Relaxed structures from a DFT study of these cases:
- a 2-atom W cluster on bare C54-TiSi2(001)
- a single W adatom on bare C54-TiSi2(001)
- a 3-atom W cluster on bare C54-TiSi2(001)
- a 4-atom W cluster on bare C54-TiSi2(001)
- a 5-atom W cluster on bare C54-TiSi2(001)
- a 6-atom W cluster on bare C54-TiSi2(001)

They can include metastable forms and reference structures, such as a clean host or a free molecule. Learned potentials proposed many of the starting structures, and made any amorphous part.

A slab (Si64Ti32W, net moment 0.2 μB), relaxed in r2SCAN+rVV10 with the first 48 atoms held:
97
Lattice="12.5473 0 0 -1.763 12.492 0 0 0 25" pbc="T T F"
Si 4.962 0.254 2
Ti 2.242 0.781 2
Si 12.07 1.307 2
Si 9.447 1.816 2
Ti 6.727 2.342 2
Si 4.008 2.869 2
Si 1.384 3.377 2
Ti 11.212 3.904 2
Si 8.493 4.43 2
Si 5.869 4.938 2
Ti 3.15 5.465 2
Si 0.43 5.992 2
Si 10.354 6.5 2
Ti 7.634 7.027 2
Si 4.915 7.553 2
Si 2.292 8.062 2
Ti -0.428 8.588 2
Si 9.4 9.115 2
Si 6.776 9.623 2
Ti 4.057 10.15 2
Si 1.338 10.676 2
Si -1.286 11.184 2
Ti 8.542 11.711 2
Si 5.822 12.238 2
Ti 0 0 4.127
Si 9.828 0.527 4.127
Si 7.204 1.035 4.127
Ti 4.485 1.562 4.127
Si 1.765 2.088 4.127
Si 11.689 2.596 4.127
Ti 8.97 3.123 4.127
Si 6.25 3.65 4.127
Si 3.627 4.158 4.127
Ti 0.907 4.684 4.127
Si 10.735 5.211 4.127
Si 8.111 5.719 4.127
Ti 5.392 6.246 4.127
Si 2.673 6.773 4.127
Si 0.049 7.281 4.127
Ti 9.877 7.807 4.127
Si 7.158 8.334 4.127
Si 4.534 8.842 4.127
Ti 1.814 9.369 4.127
Si -0.905 9.896 4.127
Si 9.019 10.404 4.127
Ti 6.299 10.93 4.127
Si 3.58 11.457 4.127
Si 0.956 11.965 4.127
Ti 11.657 6.251 6.239
Ti 8.097 9.364 6.239
Si 3.548 0.568 6.286
Si 0.909 1.048 6.258
Ti 10.758 1.562 6.34
Si 8.06 2.075 6.258
Si 5.422 2.555 6.286
Ti 2.681 3.13 6.263
Si -0.04 3.713 6.284
Si 9.883 4.203 6.253
Ti 7.203 4.678 6.332
Si 4.51 5.143 6.292
Si 1.85 5.685 6.274
Si 8.928 6.82 6.286
Si 6.297 7.296 6.26
Si 0.909 8.319 6.26
Si 10.825 8.794 6.286
Si 5.356 9.93 6.274
Si 2.697 10.472 6.292
Ti 0.004 10.937 6.332
Si 9.871 11.413 6.253
Si 7.246 11.902 6.284
Ti 4.525 12.485 6.263
Ti 3.603 7.808 6.375
Si 11.266 0.008 8.386
Ti 8.669 0.762 8.369
Si 6.055 1.233 8.449
Si 2.915 1.892 8.449
Ti 0.302 2.362 8.369
Si 10.252 3.115 8.387
Si 7.77 3.203 8.394
Si 2.125 4.417 8.403
Ti 9.371 5.535 8.388
Si 4.143 6.237 8.418
Si 6.683 6.193 8.386
Ti 1.46 7.017 8.384
Ti 5.747 8.598 8.384
Si 0.523 9.422 8.386
Si 3.063 9.379 8.418
Ti 10.384 10.081 8.388
Si 5.081 11.2 8.403
Si -0.562 12.412 8.394
Ti 4.909 3.699 8.479
Si -0.438 5.089 8.47
Si 11.279 7.42 8.47
Si 8.476 8.195 8.47
Si 7.644 10.526 8.47
Ti 2.299 11.916 8.479
W 4.485 1.562 10.116

A slab (Si64Ti32W), relaxed in r2SCAN+rVV10 with the first 48 atoms held:
97
Lattice="12.5473 0 0 -1.763 12.492 0 0 0 25" pbc="T T F"
Si 4.962 0.254 2
Ti 2.242 0.781 2
Si 12.07 1.307 2
Si 9.447 1.816 2
Ti 6.727 2.342 2
Si 4.008 2.869 2
Si 1.384 3.377 2
Ti 11.212 3.904 2
Si 8.493 4.43 2
Si 5.869 4.938 2
Ti 3.15 5.465 2
Si 0.43 5.992 2
Si 10.354 6.5 2
Ti 7.634 7.027 2
Si 4.915 7.553 2
Si 2.292 8.062 2
Ti -0.428 8.588 2
Si 9.4 9.115 2
Si 6.776 9.623 2
Ti 4.057 10.15 2
Si 1.338 10.676 2
Si -1.286 11.184 2
Ti 8.542 11.711 2
Si 5.822 12.238 2
Ti 0 0 4.127
Si 9.828 0.527 4.127
Si 7.204 1.035 4.127
Ti 4.485 1.562 4.127
Si 1.765 2.088 4.127
Si 11.689 2.596 4.127
Ti 8.97 3.123 4.127
Si 6.25 3.65 4.127
Si 3.627 4.158 4.127
Ti 0.907 4.684 4.127
Si 10.735 5.211 4.127
Si 8.111 5.719 4.127
Ti 5.392 6.246 4.127
Si 2.673 6.773 4.127
Si 0.049 7.281 4.127
Ti 9.877 7.807 4.127
Si 7.158 8.334 4.127
Si 4.534 8.842 4.127
Ti 1.814 9.369 4.127
Si -0.905 9.896 4.127
Si 9.019 10.404 4.127
Ti 6.299 10.93 4.127
Si 3.58 11.457 4.127
Si 0.956 11.965 4.127
Ti 10.782 1.556 6.248
Si 9.902 4.074 6.228
Si 1.787 5.72 6.201
Si 9.007 6.689 6.217
Si 6.337 7.347 6.21
Si 1.071 8.248 6.199
Si 7.246 11.97 6.233
Ti 6.259 0.002 6.255
Si 3.529 0.524 6.283
Si 0.936 1.022 6.288
Si 8.009 2.132 6.255
Si 5.388 2.585 6.284
Si -0.012 3.71 6.3
Si 4.367 5.179 6.282
Ti 11.611 6.275 6.251
Ti 3.716 7.774 6.298
Si 10.872 8.869 6.295
Si 5.348 9.96 6.319
Si 2.757 10.334 6.314
Si 9.851 11.49 6.315
Ti 2.68 3.138 6.351
Ti 7.127 4.751 6.42
Ti 0.041 10.89 6.367
Ti 8.146 9.281 6.462
W -0.173 7.903 8.226
Ti 8.454 0.79 8.347
Ti 9.807 5.316 8.309
Si 5.361 6.212 8.274
Si 7.68 6.858 8.276
Si 2.314 8.894 8.342
Si 5.82 1.316 8.377
Si 3.114 1.658 8.449
Ti 0.295 2.388 8.368
Si 7.811 3.285 8.384
Ti 4.797 3.764 8.432
Si 0.338 5.29 8.367
Ti 2.816 6.215 8.371
Si 9.938 7.793 8.413
Ti 5.823 8.698 8.419
Si 7.536 10.918 8.398
Ti 2.33 11.681 8.414
Si -0.478 12.376 8.449
Si 11.103 0.321 8.451
Ti 10.331 10.258 8.477
Si 4.993 11.266 8.475
Si 10.209 2.649 8.586
Si 2.29 3.797 9.094
Si 0.336 10.236 9.123
Si 8.19 9.034 9.514

A slab (Si64Ti32W), relaxed in RPBE with the first 48 atoms held:
97
Lattice="12.5473 0 0 -1.763 12.492 0 0 0 25" pbc="T T F"
Si 4.962 0.254 2
Ti 2.242 0.781 2
Si 12.07 1.307 2
Si 9.447 1.816 2
Ti 6.727 2.342 2
Si 4.008 2.869 2
Si 1.384 3.377 2
Ti 11.212 3.904 2
Si 8.493 4.43 2
Si 5.869 4.938 2
Ti 3.15 5.465 2
Si 0.43 5.992 2
Si 10.354 6.5 2
Ti 7.634 7.027 2
Si 4.915 7.553 2
Si 2.292 8.062 2
Ti -0.428 8.588 2
Si 9.4 9.115 2
Si 6.776 9.623 2
Ti 4.057 10.15 2
Si 1.338 10.676 2
Si -1.286 11.184 2
Ti 8.542 11.711 2
Si 5.822 12.238 2
Ti 0 0 4.127
Si 9.828 0.527 4.127
Si 7.204 1.035 4.127
Ti 4.485 1.562 4.127
Si 1.765 2.088 4.127
Si 11.689 2.596 4.127
Ti 8.97 3.123 4.127
Si 6.25 3.65 4.127
Si 3.627 4.158 4.127
Ti 0.907 4.684 4.127
Si 10.735 5.211 4.127
Si 8.111 5.719 4.127
Ti 5.392 6.246 4.127
Si 2.673 6.773 4.127
Si 0.049 7.281 4.127
Ti 9.877 7.807 4.127
Si 7.158 8.334 4.127
Si 4.534 8.842 4.127
Ti 1.814 9.369 4.127
Si -0.905 9.896 4.127
Si 9.019 10.404 4.127
Ti 6.299 10.93 4.127
Si 3.58 11.457 4.127
Si 0.956 11.965 4.127
Si 3.554 0.56 6.331
Si 0.918 1.039 6.299
Si 8.052 2.084 6.299
Si 5.415 2.563 6.331
Ti 2.682 3.13 6.301
Si -0.039 3.705 6.323
Si 9.892 4.19 6.294
Ti 7.2 4.679 6.348
Si 4.495 5.157 6.333
Si 1.851 5.691 6.316
Ti 11.659 6.252 6.281
Si 8.929 6.811 6.322
Si 6.308 7.286 6.306
Si 0.899 8.329 6.306
Si 10.825 8.804 6.322
Ti 8.095 9.362 6.281
Si 5.355 9.923 6.316
Si 2.712 10.458 6.333
Ti 0.007 10.936 6.348
Si 9.862 11.425 6.294
Si 7.246 11.91 6.322
Ti 4.525 12.485 6.301
Ti 10.758 1.561 6.356
Ti 3.603 7.808 6.385
Si 11.267 0.059 8.45
Si 10.25 3.064 8.45
Ti 8.651 0.762 8.452
Si 6.036 1.245 8.511
Si 2.933 1.878 8.511
Ti 0.319 2.361 8.452
Si 7.744 3.238 8.468
Si 2.146 4.424 8.476
Si -0.45 5.072 8.532
Ti 9.367 5.516 8.469
Si 6.669 6.132 8.458
Si 4.12 6.285 8.482
Ti 1.436 7.023 8.47
Si 11.241 7.456 8.519
Si 8.512 8.159 8.52
Ti 5.77 8.591 8.47
Si 3.086 9.329 8.482
Si 0.537 9.483 8.459
Ti 10.386 10.099 8.469
Si 7.656 10.543 8.532
Si 5.061 11.191 8.476
Si -0.537 12.377 8.468
Ti 4.912 3.721 8.571
Ti 2.294 11.895 8.571
W 4.485 1.56 10.225

A slab (Si64Ti32W), relaxed in PBEsol with the first 48 atoms held:
97
Lattice="12.5473 0 0 -1.763 12.492 0 0 0 25" pbc="T T F"
Si 4.962 0.254 2
Ti 2.242 0.781 2
Si 12.07 1.307 2
Si 9.447 1.816 2
Ti 6.727 2.342 2
Si 4.008 2.869 2
Si 1.384 3.377 2
Ti 11.212 3.904 2
Si 8.493 4.43 2
Si 5.869 4.938 2
Ti 3.15 5.465 2
Si 0.43 5.992 2
Si 10.354 6.5 2
Ti 7.634 7.027 2
Si 4.915 7.553 2
Si 2.292 8.062 2
Ti -0.428 8.588 2
Si 9.4 9.115 2
Si 6.776 9.623 2
Ti 4.057 10.15 2
Si 1.338 10.676 2
Si -1.286 11.184 2
Ti 8.542 11.711 2
Si 5.822 12.238 2
Ti 0 0 4.127
Si 9.828 0.527 4.127
Si 7.204 1.035 4.127
Ti 4.485 1.562 4.127
Si 1.765 2.088 4.127
Si 11.689 2.596 4.127
Ti 8.97 3.123 4.127
Si 6.25 3.65 4.127
Si 3.627 4.158 4.127
Ti 0.907 4.684 4.127
Si 10.735 5.211 4.127
Si 8.111 5.719 4.127
Ti 5.392 6.246 4.127
Si 2.673 6.773 4.127
Si 0.049 7.281 4.127
Ti 9.877 7.807 4.127
Si 7.158 8.334 4.127
Si 4.534 8.842 4.127
Ti 1.814 9.369 4.127
Si -0.905 9.896 4.127
Si 9.019 10.404 4.127
Ti 6.299 10.93 4.127
Si 3.58 11.457 4.127
Si 0.956 11.965 4.127
Si 9.878 4.197 6.249
Ti 11.66 6.25 6.243
Ti 8.094 9.365 6.243
Si 9.876 11.418 6.249
Si 3.564 0.555 6.282
Si 0.904 1.042 6.253
Ti 10.758 1.562 6.325
Si 8.066 2.08 6.252
Si 5.406 2.568 6.283
Ti 2.677 3.135 6.259
Si -0.031 3.702 6.276
Ti 7.202 4.678 6.318
Si 4.512 5.144 6.291
Si 1.845 5.696 6.268
Si 8.937 6.808 6.282
Si 6.294 7.291 6.257
Si 0.913 8.324 6.257
Si 10.817 8.806 6.282
Si 5.362 9.918 6.268
Si 2.695 10.47 6.291
Ti 0.005 10.937 6.318
Si 7.238 11.912 6.276
Ti 4.53 12.48 6.26
Ti 3.603 7.807 6.355
Si 11.251 0.052 8.364
Ti 8.634 0.764 8.36
Si 6.033 1.265 8.397
Si 2.936 1.858 8.397
Ti 0.335 2.359 8.361
Si 10.266 3.07 8.364
Si 7.756 3.233 8.387
Si 2.138 4.441 8.394
Si -0.435 5.045 8.436
Ti 9.384 5.513 8.387
Si 6.688 6.152 8.375
Si 4.12 6.281 8.396
Ti 1.419 7.021 8.377
Si 11.233 7.465 8.431
Si 8.518 8.15 8.431
Ti 5.786 8.593 8.377
Si 3.085 9.333 8.396
Si 0.517 9.462 8.375
Ti 10.369 10.102 8.386
Si 7.64 10.57 8.436
Si 5.068 11.173 8.395
Si -0.55 12.382 8.387
Ti 4.887 3.706 8.486
Ti 2.319 11.908 8.485
W 4.484 1.56 10.088

A slab (Si64Ti32W2, net moment 0.2 μB), relaxed in r2SCAN+rVV10 with the first 48 atoms held:
98
Lattice="12.5473 0 0 -1.763 12.492 0 0 0 25" pbc="T T F"
Si 4.962 0.254 2
Ti 2.242 0.781 2
Si 12.07 1.307 2
Si 9.447 1.816 2
Ti 6.727 2.342 2
Si 4.008 2.869 2
Si 1.384 3.377 2
Ti 11.212 3.904 2
Si 8.493 4.43 2
Si 5.869 4.938 2
Ti 3.15 5.465 2
Si 0.43 5.992 2
Si 10.354 6.5 2
Ti 7.634 7.027 2
Si 4.915 7.553 2
Si 2.292 8.062 2
Ti -0.428 8.588 2
Si 9.4 9.115 2
Si 6.776 9.623 2
Ti 4.057 10.15 2
Si 1.338 10.676 2
Si -1.286 11.184 2
Ti 8.542 11.711 2
Si 5.822 12.238 2
Ti 0 0 4.127
Si 9.828 0.527 4.127
Si 7.204 1.035 4.127
Ti 4.485 1.562 4.127
Si 1.765 2.088 4.127
Si 11.689 2.596 4.127
Ti 8.97 3.123 4.127
Si 6.25 3.65 4.127
Si 3.627 4.158 4.127
Ti 0.907 4.684 4.127
Si 10.735 5.211 4.127
Si 8.111 5.719 4.127
Ti 5.392 6.246 4.127
Si 2.673 6.773 4.127
Si 0.049 7.281 4.127
Ti 9.877 7.807 4.127
Si 7.158 8.334 4.127
Si 4.534 8.842 4.127
Ti 1.814 9.369 4.127
Si -0.905 9.896 4.127
Si 9.019 10.404 4.127
Ti 6.299 10.93 4.127
Si 3.58 11.457 4.127
Si 0.956 11.965 4.127
Ti -0.883 6.256 6.239
Ti 8.094 9.372 6.243
Ti 4.526 12.452 6.246
Si 3.539 0.577 6.294
Si 0.897 1.057 6.262
Ti 10.748 1.578 6.346
Si 8.049 2.123 6.282
Si 5.416 2.588 6.282
Ti 2.672 3.128 6.259
Si -0.045 3.708 6.284
Si 9.896 4.205 6.269
Ti 7.192 4.703 6.269
Si 4.484 5.145 6.28
Si 1.861 5.67 6.288
Si 8.928 6.813 6.288
Si 6.321 7.262 6.275
Si 0.901 8.311 6.259
Si 10.825 8.8 6.289
Si 5.376 9.901 6.268
Si 2.7 10.45 6.286
Ti 0.006 10.934 6.333
Si 9.854 11.428 6.254
Si 7.24 11.926 6.307
Ti 3.611 7.79 6.363
Si 5.875 1.11 8.335
Si 11.239 0.028 8.382
Ti 8.501 0.814 8.433
Si 2.969 1.889 8.445
Ti 0.319 2.373 8.384
Si 10.216 3.092 8.417
Si 7.714 3.549 8.447
Si -0.414 5.055 8.436
Ti 9.428 5.569 8.424
Si 6.691 6.074 8.39
Si 4.124 6.241 8.395
Ti 1.464 7.007 8.386
Si 11.305 7.465 8.449
Si 8.492 8.159 8.433
Ti 5.769 8.559 8.386
Si 3.08 9.347 8.41
Si 0.549 9.437 8.378
Ti 10.381 10.096 8.394
Si 5.1 11.112 8.384
Ti 2.206 11.81 8.443
Si -0.576 12.42 8.398
Ti 4.981 3.732 8.504
Si 2.192 4.365 8.457
Si 7.637 10.537 8.476
W 4.622 1.795 10.22
W 7.043 2.091 10.201

A slab (Si64Ti32W2, net moment 2.2 μB), relaxed in r2SCAN+rVV10 with the first 48 atoms held:
98
Lattice="12.5473 0 0 -1.763 12.492 0 0 0 25" pbc="T T F"
Si 4.962 0.254 2
Ti 2.242 0.781 2
Si 12.07 1.307 2
Si 9.447 1.816 2
Ti 6.727 2.342 2
Si 4.008 2.869 2
Si 1.384 3.377 2
Ti 11.212 3.904 2
Si 8.493 4.43 2
Si 5.869 4.938 2
Ti 3.15 5.465 2
Si 0.43 5.992 2
Si 10.354 6.5 2
Ti 7.634 7.027 2
Si 4.915 7.553 2
Si 2.292 8.062 2
Ti -0.428 8.588 2
Si 9.4 9.115 2
Si 6.776 9.623 2
Ti 4.057 10.15 2
Si 1.338 10.676 2
Si -1.286 11.184 2
Ti 8.542 11.711 2
Si 5.822 12.238 2
Ti 0 0 4.127
Si 9.828 0.527 4.127
Si 7.204 1.035 4.127
Ti 4.485 1.562 4.127
Si 1.765 2.088 4.127
Si 11.689 2.596 4.127
Ti 8.97 3.123 4.127
Si 6.25 3.65 4.127
Si 3.627 4.158 4.127
Ti 0.907 4.684 4.127
Si 10.735 5.211 4.127
Si 8.111 5.719 4.127
Ti 5.392 6.246 4.127
Si 2.673 6.773 4.127
Si 0.049 7.281 4.127
Ti 9.877 7.807 4.127
Si 7.158 8.334 4.127
Si 4.534 8.842 4.127
Ti 1.814 9.369 4.127
Si -0.905 9.896 4.127
Si 9.019 10.404 4.127
Ti 6.299 10.93 4.127
Si 3.58 11.457 4.127
Si 0.956 11.965 4.127
Ti 6.272 0.014 6.235
Ti 2.696 3.132 6.244
Ti -0.858 6.197 6.23
Si 3.536 0.572 6.289
Si 0.93 1.02 6.271
Si 8.062 2.066 6.255
Si 5.432 2.558 6.292
Si -0.014 3.653 6.269
Si 9.866 4.191 6.28
Ti 7.164 4.694 6.346
Si 4.461 5.186 6.257
Si 1.84 5.69 6.319
Si 8.919 6.82 6.281
Si 6.284 7.306 6.271
Si 0.893 8.364 6.292
Si 10.8 8.831 6.276
Ti 8.069 9.373 6.273
Si 5.351 9.961 6.282
Si 2.725 10.463 6.267
Ti 0.029 10.946 6.272
Si 9.88 11.395 6.282
Si 7.251 11.925 6.273
Ti 10.768 1.546 6.364
Ti 3.589 7.832 6.358
Si 11.251 7.36 8.278
Ti 8.626 0.762 8.38
Si 3.103 1.943 8.44
Ti 0.378 2.307 8.384
Si 10.226 3.088 8.414
Si 7.689 3.169 8.378
Ti 4.99 3.852 8.395
Si -0.352 4.857 8.386
Ti 9.36 5.563 8.427
Si 6.591 6.201 8.42
Si 4.083 6.269 8.388
Ti 5.699 8.629 8.384
Si 3.078 9.381 8.416
Si 0.543 9.76 8.442
Si 7.533 10.664 8.408
Si 4.956 11.314 8.445
Ti 2.269 11.829 8.427
Si -0.453 12.317 8.385
Si 9.559 12.489 8.403
Si 5.922 1.214 8.455
Si 2.228 4.307 8.48
Ti 1.324 7.06 8.451
Si 8.341 8.221 8.521
Ti 10.386 10 8.474
W 9.916 7.589 10.234
W -0.328 8.366 10.194

A slab (Si64Ti32W2), relaxed in r2SCAN+rVV10 with the first 48 atoms held:
98
Lattice="12.5473 0 0 -1.763 12.492 0 0 0 25" pbc="T T F"
Si 4.962 0.254 2
Ti 2.242 0.781 2
Si 12.07 1.307 2
Si 9.447 1.816 2
Ti 6.727 2.342 2
Si 4.008 2.869 2
Si 1.384 3.377 2
Ti 11.212 3.904 2
Si 8.493 4.43 2
Si 5.869 4.938 2
Ti 3.15 5.465 2
Si 0.43 5.992 2
Si 10.354 6.5 2
Ti 7.634 7.027 2
Si 4.915 7.553 2
Si 2.292 8.062 2
Ti -0.428 8.588 2
Si 9.4 9.115 2
Si 6.776 9.623 2
Ti 4.057 10.15 2
Si 1.338 10.676 2
Si -1.286 11.184 2
Ti 8.542 11.711 2
Si 5.822 12.238 2
Ti 0 0 4.127
Si 9.828 0.527 4.127
Si 7.204 1.035 4.127
Ti 4.485 1.562 4.127
Si 1.765 2.088 4.127
Si 11.689 2.596 4.127
Ti 8.97 3.123 4.127
Si 6.25 3.65 4.127
Si 3.627 4.158 4.127
Ti 0.907 4.684 4.127
Si 10.735 5.211 4.127
Si 8.111 5.719 4.127
Ti 5.392 6.246 4.127
Si 2.673 6.773 4.127
Si 0.049 7.281 4.127
Ti 9.877 7.807 4.127
Si 7.158 8.334 4.127
Si 4.534 8.842 4.127
Ti 1.814 9.369 4.127
Si -0.905 9.896 4.127
Si 9.019 10.404 4.127
Ti 6.299 10.93 4.127
Si 3.58 11.457 4.127
Si 0.956 11.965 4.127
Si 5.447 2.566 6.065
Si 0.851 1.108 6.222
Ti 10.715 1.568 6.239
Ti 2.68 3.155 6.221
Si -0.078 3.653 6.241
Si 9.116 6.699 6.242
Si 7.974 2.157 6.349
Si 9.956 4.106 6.299
Ti 7.215 4.693 6.281
Si 4.592 5.026 6.319
Si 1.865 5.697 6.296
Si 6.273 7.206 6.324
Si 0.923 8.348 6.281
Si 10.78 8.881 6.281
Si 5.379 9.899 6.279
Si 2.771 10.365 6.3
Ti 0.033 10.976 6.305
Si 9.807 11.532 6.294
Si 7.191 11.972 6.269
Ti 6.226 0.028 6.371
Si 3.586 0.685 6.382
Ti -0.83 6.254 6.396
Ti 3.673 7.723 6.379
Ti 8.093 9.343 6.39
Si 7.879 7.095 8.235
Si 1.403 0.066 8.284
W 3.128 4.72 8.315
Si 0.53 4.781 8.32
Si 11.058 0.351 8.443
Ti 8.347 0.829 8.393
Ti 0.328 2.341 8.377
Ti 9.646 5.361 8.41
W 5.886 5.551 8.407
Si 11.304 7.957 8.432
Si 0.661 9.582 8.372
Ti 10.497 10.356 8.391
Si 7.53 10.903 8.432
Ti 2.223 11.758 8.388
Ti 5.456 2.717 8.453
Si 10.172 2.7 8.509
Ti 1.412 7.098 8.465
Ti 5.902 8.625 8.455
Si 3.155 9.167 8.48
Si 4.944 11.005 8.471
Si 2.96 2.049 8.554
Si 7.789 3.612 8.652
Si 3.936 6.992 9.178
Si 6 0.456 9.344
Si 8.534 9.043 9.317
Si -0.764 6.137 9.703

A slab (Si64Ti32W2), relaxed in RPBE with the first 48 atoms held:
98
Lattice="12.5473 0 0 -1.763 12.492 0 0 0 25" pbc="T T F"
Si 4.962 0.254 2
Ti 2.242 0.781 2
Si 12.07 1.307 2
Si 9.447 1.816 2
Ti 6.727 2.342 2
Si 4.008 2.869 2
Si 1.384 3.377 2
Ti 11.212 3.904 2
Si 8.493 4.43 2
Si 5.869 4.938 2
Ti 3.15 5.465 2
Si 0.43 5.992 2
Si 10.354 6.5 2
Ti 7.634 7.027 2
Si 4.915 7.553 2
Si 2.292 8.062 2
Ti -0.428 8.588 2
Si 9.4 9.115 2
Si 6.776 9.623 2
Ti 4.057 10.15 2
Si 1.338 10.676 2
Si -1.286 11.184 2
Ti 8.542 11.711 2
Si 5.822 12.238 2
Ti 0 0 4.127
Si 9.828 0.527 4.127
Si 7.204 1.035 4.127
Ti 4.485 1.562 4.127
Si 1.765 2.088 4.127
Si 11.689 2.596 4.127
Ti 8.97 3.123 4.127
Si 6.25 3.65 4.127
Si 3.627 4.158 4.127
Ti 0.907 4.684 4.127
Si 10.735 5.211 4.127
Si 8.111 5.719 4.127
Ti 5.392 6.246 4.127
Si 2.673 6.773 4.127
Si 0.049 7.281 4.127
Ti 9.877 7.807 4.127
Si 7.158 8.334 4.127
Si 4.534 8.842 4.127
Ti 1.814 9.369 4.127
Si -0.905 9.896 4.127
Si 9.019 10.404 4.127
Ti 6.299 10.93 4.127
Si 3.58 11.457 4.127
Si 0.956 11.965 4.127
Si 3.546 0.565 6.338
Si 0.909 1.044 6.305
Si 8.046 2.121 6.321
Si 5.411 2.597 6.329
Ti 2.673 3.127 6.297
Si -0.045 3.697 6.319
Si 9.904 4.19 6.316
Ti 7.191 4.697 6.3
Si 4.475 5.159 6.325
Si 1.859 5.678 6.327
Ti -0.883 6.257 6.279
Si 8.931 6.807 6.324
Si 6.324 7.255 6.32
Si 0.891 8.323 6.302
Si 10.822 8.814 6.327
Ti 8.09 9.372 6.284
Si 5.37 9.899 6.308
Si 2.716 10.437 6.329
Ti 0.012 10.933 6.346
Si 9.848 11.439 6.298
Si 7.24 11.932 6.339
Ti 4.525 12.455 6.285
Ti 10.75 1.577 6.362
Ti 3.609 7.792 6.374
Si 5.864 1.126 8.401
Si 11.233 0.077 8.451
Ti 8.498 0.808 8.505
Si 2.973 1.871 8.503
Ti 0.329 2.362 8.464
Si 10.218 3.036 8.505
Si 7.704 3.575 8.526
Si 2.189 4.376 8.525
Si -0.416 5.023 8.494
Ti 9.438 5.559 8.5
Si 6.695 6.045 8.476
Si 4.108 6.289 8.47
Ti 1.438 7.013 8.472
Si 11.275 7.502 8.5
Si 8.514 8.143 8.492
Ti 5.781 8.557 8.466
Si 3.089 9.297 8.478
Si 0.539 9.486 8.453
Ti 10.375 10.113 8.48
Si 7.639 10.56 8.542
Si 5.083 11.114 8.466
Ti 2.213 11.795 8.535
Si -0.552 12.371 8.471
Ti 4.97 3.739 8.595
W 4.603 1.784 10.33
W 7.053 2.092 10.301

A slab (Si64Ti32W2), relaxed in PBEsol with the first 48 atoms held:
98
Lattice="12.5473 0 0 -1.763 12.492 0 0 0 25" pbc="T T F"
Si 4.962 0.254 2
Ti 2.242 0.781 2
Si 12.07 1.307 2
Si 9.447 1.816 2
Ti 6.727 2.342 2
Si 4.008 2.869 2
Si 1.384 3.377 2
Ti 11.212 3.904 2
Si 8.493 4.43 2
Si 5.869 4.938 2
Ti 3.15 5.465 2
Si 0.43 5.992 2
Si 10.354 6.5 2
Ti 7.634 7.027 2
Si 4.915 7.553 2
Si 2.292 8.062 2
Ti -0.428 8.588 2
Si 9.4 9.115 2
Si 6.776 9.623 2
Ti 4.057 10.15 2
Si 1.338 10.676 2
Si -1.286 11.184 2
Ti 8.542 11.711 2
Si 5.822 12.238 2
Ti 0 0 4.127
Si 9.828 0.527 4.127
Si 7.204 1.035 4.127
Ti 4.485 1.562 4.127
Si 1.765 2.088 4.127
Si 11.689 2.596 4.127
Ti 8.97 3.123 4.127
Si 6.25 3.65 4.127
Si 3.627 4.158 4.127
Ti 0.907 4.684 4.127
Si 10.735 5.211 4.127
Si 8.111 5.719 4.127
Ti 5.392 6.246 4.127
Si 2.673 6.773 4.127
Si 0.049 7.281 4.127
Ti 9.877 7.807 4.127
Si 7.158 8.334 4.127
Si 4.534 8.842 4.127
Ti 1.814 9.369 4.127
Si -0.905 9.896 4.127
Si 9.019 10.404 4.127
Ti 6.299 10.93 4.127
Si 3.58 11.457 4.127
Si 0.956 11.965 4.127
Ti -0.882 6.257 6.248
Ti 8.09 9.373 6.249
Ti 4.528 12.447 6.239
Si 3.554 0.566 6.29
Si 0.896 1.052 6.258
Ti 10.752 1.577 6.329
Si 8.055 2.125 6.277
Si 5.403 2.599 6.276
Ti 2.671 3.13 6.26
Si -0.036 3.691 6.271
Si 9.893 4.193 6.27
Ti 7.191 4.703 6.263
Si 4.49 5.151 6.284
Si 1.851 5.682 6.282
Si 8.941 6.799 6.278
Si 6.311 7.261 6.274
Ti 3.609 7.792 6.344
Si 0.905 8.319 6.257
Si 10.811 8.819 6.279
Si 5.381 9.898 6.265
Si 2.697 10.45 6.282
Ti 0.009 10.935 6.318
Si 9.861 11.436 6.251
Si 7.23 11.941 6.295
Si 5.861 1.131 8.293
Si 11.22 0.07 8.368
Ti 8.474 0.817 8.412
Si 2.98 1.861 8.414
Ti 0.339 2.36 8.375
Si 10.22 3.038 8.419
Si 7.7 3.559 8.437
Si 2.185 4.394 8.442
Si -0.414 4.99 8.403
Ti 9.438 5.542 8.411
Si 6.691 6.058 8.393
Si 4.099 6.28 8.39
Ti 1.415 7.011 8.382
Si 11.241 7.528 8.405
Si 8.53 8.115 8.397
Ti 5.793 8.566 8.375
Si 3.094 9.309 8.39
Si 0.537 9.477 8.371
Ti 10.36 10.12 8.388
Si 7.621 10.594 8.445
Si 5.078 11.12 8.397
Ti 2.226 11.805 8.445
Si -0.555 12.383 8.386
Ti 4.975 3.73 8.502
W 4.615 1.786 10.197
W 7.032 2.077 10.17
